DFT results

* α-cristobalite SiO2(101) with 2.4 OSiMe3 and 2.4 OH per nm², recoil ejection of H from the surface, T = 0 K, cell area A = 1.63 nm², outward recoil ⊥ surface, outermost H bound to 1 surface C: DFT-r2SCAN H–C internuclear separation for the bond holding it to the surface before the recoil is applied 1.10 Å, Bader partial charge on the recoil hydrogen atom before it is kicked 0.01 e, average Bader charge on the bonded C neighbours prior to recoil -0.78 e